RPBE predicts that diffusion of the pair of substitutional Cu and a vacancy on Ti sites along the Σ5 (210)[001] symmetric tilt grain boundary in rock-salt TiN (remark: not checked against measurements) has a segregation energy of the defect from the TiN lattice interior (negative = trapped at the boundary) of -1.17 eV.